{"compound": "W_3 on clean Ti-terminated TiN(111)", "system": "energetically best arrangement flat on the substrate", "method": "DFT-PBEsol", "remark": "includes a change of the slab's own moment; the slab's magnetism may be an artefact", "shortest W-W bond length in the cluster [Å]": 2.46, "nearest-neighbor distance to a surface Ti atom [Å]": 2.52, "Bader charge transfer from the cluster to the support (positive when the cluster loses electrons) [e]": -1.70, "sum of the Hirshfeld spin moments of the cluster atoms [μ_B]": 0.0, "E_adh (vs. isolated cluster at its as-adsorbed geometry, positive if bound) [eV]": 12.09}
{"compound": "a 2-atom W cluster on bare TiC(100)", "system": "lowest flat-lying form", "method": "r2SCAN+rVV10", "shortest W-W bond length in the cluster [Å]": 2.54, "nearest-neighbor distance to a surface C atom [Å]": 1.99, "Bader charge transfer from the cluster to the support (positive when the cluster loses electrons) [e]": 1.25, "sum of the Hirshfeld spin moments of the cluster atoms [μ_B]": 0.8, "E_adh (vs. isolated cluster at its as-adsorbed geometry, positive if bound) [eV]": 7.49}
{"compound": "W_n (n = 2) on an α-cristobalite SiO₂(101) slab carrying 4.9 surface Si-CH₃ units per nm²", "system": "energetically best arrangement flat on the substrate", "method": "r2SCAN+rVV10", "shortest W-W bond length in the cluster [Å]": 2.11, "nearest-neighbor distance to a surface H atom [Å]": 2.40, "Bader charge transfer from the cluster to the support (positive when the cluster loses electrons) [e]": 0.12, "sum of the Hirshfeld spin moments of the cluster atoms [μ_B]": 0.1, "E_adh (vs. isolated cluster at its as-adsorbed geometry, positive if bound) [eV]": 0.61}
{"compound": "W6 cluster on W(110)", "system": "most favorable stacked or standing-up configuration", "method": "r2SCAN+rVV10", "shortest W-W bond length in the cluster [Å]": 2.41, "nearest-neighbor distance to a surface W atom [Å]": 2.47, "Bader charge transfer from the cluster to the support (positive when the cluster loses electrons) [e]": -0.29, "sum of the Hirshfeld spin moments of the cluster atoms [μ_B]": 0.0, "E_adh (vs. isolated cluster at its as-adsorbed geometry, positive if bound) [eV]": 24.01}
{"compound": "W_2/1T-PtSe₂ (monolayer)", "system": "energetically best arrangement flat on the substrate", "method": "r2SCAN+rVV10", "remark": "the flat form isn't level", "shortest W-W bond length in the cluster [Å]": 2.26, "nearest-neighbor distance to a surface Se atom [Å]": 2.41, "Bader charge transfer from the cluster to the support (positive when the cluster loses electrons) [e]": 1.06, "sum of the Hirshfeld spin moments of the cluster atoms [μ_B]": 0.6, "E_adh (vs. isolated cluster at its as-adsorbed geometry, positive if bound) [eV]": 3.22}
{"compound": "6-atom W cluster on the Pt(111) surface", "system": "energetically best arrangement flat on the substrate", "method": "r2SCAN+rVV10", "remark": "the program warned about an electronic state", "shortest W-W bond length in the cluster [Å]": 2.41, "nearest-neighbor distance to a surface Pt atom [Å]": 2.49, "Bader charge transfer from the cluster to the support (positive when the cluster loses electrons) [e]": 3.23, "sum of the Hirshfeld spin moments of the cluster atoms [μ_B]": 1.4, "E_adh (vs. isolated cluster at its as-adsorbed geometry, positive if bound) [eV]": 22.66}
{"compound": "2-atom W cluster on the Ta(110) surface", "system": "energetically best arrangement flat on the substrate", "method": "r2SCAN+rVV10", "shortest W-W bond length in the cluster [Å]": 2.40, "nearest-neighbor distance to a surface Ta atom [Å]": 2.52, "Bader charge transfer from the cluster to the support (positive when the cluster loses electrons) [e]": -0.97, "sum of the Hirshfeld spin moments of the cluster atoms [μ_B]": 0.0, "E_adh (vs. isolated cluster at its as-adsorbed geometry, positive if bound) [eV]": 10.27}
{"compound": "a 2-atom W cluster on β-Si3N4(0001) with 6.0 Si-H and 6.0 NH per nm²", "system": "lowest form found, including any reaction with the surface", "method": "r2SCAN+rVV10", "remark": "it reacts with the surface, and a lower structure may well be missing", "shortest W-W bond length in the cluster [Å]": 2.22, "nearest-neighbor distance to a surface H atom [Å]": 1.75, "Bader charge transfer from the cluster to the support (positive when the cluster loses electrons) [e]": 1.33, "sum of the Hirshfeld spin moments of the cluster atoms [μ_B]": 0.0, "E_adh (vs. isolated cluster at its as-adsorbed geometry, positive if bound) [eV]": 4.44}
{"compound": "a 3-atom W cluster on monolayer MoS2", "system": "lowest flat-lying form", "method": "r2SCAN+rVV10", "shortest W-W bond length in the cluster [Å]": 2.64, "nearest-neighbor distance to a surface S atom [Å]": 2.25, "Bader charge transfer from the cluster to the support (positive when the cluster loses electrons) [e]": 2.17, "sum of the Hirshfeld spin moments of the cluster atoms [μ_B]": 3.9, "E_adh (vs. isolated cluster at its as-adsorbed geometry, positive if bound) [eV]": 6.01}
{"compound": "6-atom tungsten nucleus on the clean monoclinic HfO₂(1̄11) surface", "system": "most favorable stacked or standing-up configuration", "method": "r2SCAN+rVV10", "shortest W-W bond length in the cluster [Å]": 2.33, "nearest-neighbor distance to a surface O atom [Å]": 2.08, "Bader charge transfer from the cluster to the support (positive when the cluster loses electrons) [e]": 0.91, "sum of the Hirshfeld spin moments of the cluster atoms [μ_B]": 1.6, "E_adh (vs. isolated cluster at its as-adsorbed geometry, positive if bound) [eV]": 9.09}